Simulation summary

Task: estimate the r²SCAN+rVV10 result for the band of the wag of SiH2 bonded to I and O (mixed with the bend of OH bonded to Si; one mode per cell) at the reacting site after the step O-H* + SiH2I2 → O-SiH2I* + HI on (101) surface of α-cristobalite SiO2 with 4.9 Q³ silanols/nm² (in-plane cell area of 1.6 nm²) (remark: the product may have lower forms).
Answer: contribution of the assigned motion to the band 55 %